Computed values

hexagonal hafnium diboride (+1% uniaxial deformation along [0001]) was studied in AM05, where its lowest Γ-point phonon frequency excluding acoustic modes (imaginary reported as negative) equals 451.6 cm^-1.
Within PBEsol, Ca6HfS8 in Fm-3m is found to have a lowest Γ-point phonon frequency excluding acoustic modes (imaginary reported as negative) of 92.19 cm^-1.
Within PET-OMAD-S (machine-learned potential), Ta5AlC2 in P-6m2 is found to have a lowest Γ-point phonon frequency excluding acoustic modes (imaginary reported as negative) of 35.63 cm^-1.
Within PBEsol, Ge2HfN8Si3 in Cc is found to have a lowest Γ-point phonon frequency excluding acoustic modes (imaginary reported as negative) of 88.38 cm^-1, a mean electronic dielectric constant ε∞ of 5.030 and a directionally averaged long-wavelength refractive index of 2.243.
Within PBEsol, Ba2SrCaS4 in P2/m is found to have a lowest Γ-point phonon frequency excluding acoustic modes (imaginary reported as negative) of 68.92 cm^-1.
Co3Mo3Pt2 in Pmm2 was studied in MACE-MPA-0 (machine-learned potential), where its lowest Γ-point phonon frequency excluding acoustic modes (imaginary reported as negative) equals 85.95 cm^-1.
pyrite-type magnesium ditelluride was studied in PBEsol, where its lowest Γ-point phonon frequency excluding acoustic modes (imaginary reported as negative) equals 52.90 cm^-1 and its extraordinary minus ordinary refractive index equals 0.000.
Within MACE-MPA-0 (machine-learned potential), CN5NbTiW4 in Pm is found to have a lowest Γ-point phonon frequency excluding acoustic modes (imaginary reported as negative) of 96.17 cm^-1.
Within PBEsol, 4H-zinc sulfide is found to have a lowest Γ-point phonon frequency excluding acoustic modes (imaginary reported as negative) of 56.81 cm^-1, a mean electronic dielectric constant ε∞ of 6.029, a directionally averaged long-wavelength refractive index of 2.455 and an extraordinary minus ordinary refractive index of 0.012. Measurements on ZnS (F-43m) find a refractive index of 2.26 (infrared ATR crystal). Measurements on ZnS (ZnS type) find an electronic permittivity of 5.07. Measurements on ZnS (wurtzite, P63mc) find a size of the birefringence of 0.004 (single crystal, at 1400 nm).
Within PBEsol, Ba5Pt2Sn in I4/mcm is found to have a lowest Γ-point phonon frequency excluding acoustic modes (imaginary reported as negative) of 36.57 cm^-1.
O12RuY6 in R-3 was studied in MACE-MPA-0 (machine-learned potential), where its lowest Γ-point phonon frequency excluding acoustic modes (imaginary reported as negative) equals 99.67 cm^-1.
Within PET-MAD-S 1.6 (machine-learned potential), Rb3NaAu2As2 in Pm is found to have a lowest Γ-point phonon frequency excluding acoustic modes (imaginary reported as negative) of 42.51 cm^-1.
HfAl2Ta6C6 in Immm was studied in PET-MAD-S 1.6 (machine-learned potential), where its lowest Γ-point phonon frequency excluding acoustic modes (imaginary reported as negative) equals 97.46 cm^-1.
Within HSEsol, LiTe2Yb in R-3m is found to have a lowest Γ-point phonon frequency excluding acoustic modes (imaginary reported as negative) of 96.98 cm^-1.
Within SevenNet-0 (machine-learned potential), Cu2Al9 in P21/c is found to have a lowest Γ-point phonon frequency excluding acoustic modes (imaginary reported as negative) of 54.37 cm^-1.
B2Fe2Pd in P4/mbm was studied in r2SCAN (remark: doubtful), where its lowest Γ-point phonon frequency excluding acoustic modes (imaginary reported as negative) equals 83.39 cm^-1.